First-principles data

* titanium iridium germanide Ti3Ir2Ge3 [P-62m], (10-10) surface plane, 18.3-Å-thick slab: HSE06 (remark: doubtful: it includes the strain energy of another functional's geometry) surface energy σ 2.19 J/m2
* manganese cobalt boride MnCoB2 [Pmc2_1], substitutional chromium impurity at the manganese site, 12.5% Cr substitution: r²SCAN DOS near EF (about ±0.4 eV) 0.481 states/eV per atom, DOS spin polarization near EF -41.04 %, total magnetic moment per cell 18.13 μ_B, maximum site-projected spin moment 2.250 μ_B
* rock salt SnSe [Fm-3m], substitutional cobalt impurity at the tin site, 6.25% Co substitution: PBEsol cell parameter a 5.903 Å, average distance from the impurity site to the 6 nearest atoms 2.698 Å, relative change in volume per atom -2.138 %
* ordered MgS0.2Se0.8(010) surface [Immm], 5.4-Å-thick slab: HSE06 electron affinity (EA) 2.65 eV
* ScRhPtIn [I-4m2]: PBEsol K0 168 GPa
* Sc2Mn2FeCo3C2 [Fmmm]: HSE06 (remark: doubtful: it includes the strain energy of another functional's geometry) E_mix (ref. ScMnCo2C and ScMnFe2C, both P4/mmm) 17.38 meV/atom
* RbTl2InBr4 [P2/m], neutral Tl-on-Br antisite (next to 1 In, 2 Rb and 3 Tl), 32-atom cell, from the pure elements: r²SCAN (remark: doubtful: it includes the strain energy of another functional's geometry) ΔEf 4.39 eV
* IrCoZn intermetallic [I4mm]: HSE06 (remark: doubtful: the cells may be in different spin or electronic states, so their differences needn't come from the stated change) DOS near EF (about ±0.4 eV) 0.422 states/eV per atom, DOS spin polarization near EF 4.12 %, maximum site-projected spin moment 2.072 μ_B
* barium lanthanum copper sulfide Ba2LaCu5S6 [C2/m], neutral interstitial xenon, periodic cell with 42 atoms: HSE06 calculated widest gap in the density of states around EF 1.527 eV, calculated E_LUMO − E_HOMO 1.527 eV
* ordered Mg0.25Zn0.75S0.5Te0.5 [Pm], neutral magnesium-on-zinc antisite defect (site 1 of 3), periodic cell with 32 atoms: LDA calculated widest gap in the density of states around EF 0.641 eV, calculated E_LUMO − E_HOMO 0.641 eV
* Sc3PtZn3Si2 [P31m], neutral Xe interstitial, 27-atom cell: r²SCAN DOS near EF (about ±0.4 eV) 0.339 states/eV per atom
* RbGaP [C2/m]: SevenNet-l3i5 (machine-learned potential) lowest q = 0 optical phonon frequency ν_opt (minus sign if imaginary) 48.47 cm-1
* Ba2Pd6GeAs [R-3m]: SevenNet-0 (machine-learned potential) K0 83 GPa
* ordered Ga0.2Al0.8P0.8Sb0.2 [C2]: evGW0@PBEsol calculated VBM–CBM gap 1.26 eV
* Nb2Al3 intermetallic [C2/m], (110) surface plane, 9.7-Å-thick slab: optB86b-vdW (remark: doubtful: it includes the strain energy of another functional's geometry) surface energy σ 2.42 J/m2
* Sr2Pd4Ge3Si [P-4m2], Pt substituting for Pd (site 3 of 3), 1 in 16: SevenNet-l3i5 (machine-learned potential) substitution energy E_sub -0.51 eV
* Au2Cu3InSn6 intermetallic [P-3m1], neutral vacancy on the copper sublattice (next to 2 Au and 6 Sn), periodic cell with 36 atoms: r²SCAN DOS near EF (about ±0.4 eV) 0.376 states/eV per atom
* ordered ZnS0.4Te0.6 [I-4m2]: PBEsol elastic constant C13 47.71 GPa, elastic constant C33 77.74 GPa, elastic constant C44 35.21 GPa, isotropic Poisson ratio (VRH) 0.304, polycrystalline longitudinal elastic wave velocity vl 4.231 km s⁻¹, transverse wave speed cT in a polycrystalline solid 2.246 km s⁻¹
* stannite-type Cu2HgSnS4: SCAN calculated E_LUMO − E_HOMO 0.000 eV
* Ti5WRu6 intermetallic [Immm]: r²SCAN DOS near EF (about ±0.4 eV) 0.687 states/eV per atom
* Sr2CuOsO6 [I4/m], (100) surface, 5.3 Å film: SevenNet-0 (machine-learned potential) surface energy σ 0.49 J/m2
* Co11Cu3 intermetallic [P-6m2]: PBEsol+DMFT largest local d moment surviving at long times in the paramagnet 0.909 μ_B, largest instantaneous d-shell moment m_inst 1.605 μ_B
* MgPdGa intermetallic [Pnma]: PBEsol E_form -0.60 eV per atom
* Ti2CO [P4/mmm]: RPA@r²SCAN E_mix (ref. TiC and TiO, both Fm-3m) -109.5 meV/atom
* B2 RuSi, substitutional arsenic impurity at the ruthenium site, 1 out of 16: LAK DOS near EF (about ±0.4 eV) 0.207 states/eV per atom
* AgCu2 [I4/mmm], (101) surface, 10.6 Å film: r²SCAN E_vac − EF 4.39 eV
* NbMo3 [Fm-3m], Mn substituting for Mo (next to 8 Mo), 8.33% Mn: vdW-DF-cx (remark: doubtful) DOS near EF (about ±0.4 eV) 0.562 states/eV per atom
* Ni6AuAg3In2 [P3m1], neutral Ag vacancy (site 2 of 3), 36-atom cell: r²SCAN+SOC DOS near EF (about ±0.4 eV) 1.071 states/eV per atom
* Ta4CuGa intermetallic [I422], neutral tantalum-on-gallium antisite defect, 24-atom cell, μi = μi(pure element): MACE-MPA-0 (machine-learned potential) ΔEf 2.07 eV
* RuPdGa2 intermetallic [Fm-3m], (110) surface plane, 4.3-Å-thick slab: HSE06 DOS near EF (about ±0.2 eV) 0.408 states/eV per atom
* zirconium titanium silicide ZrTiSi [P4/nmm], (100) surface plane, 7.5-Å-thick slab: BEEF-vdW surface energy σ 2.27 J/m2
* TaTiCo5Ru [Pmm2]: SevenNet-0 (machine-learned potential) Debye characteristic temperature from elastic data 302.5 K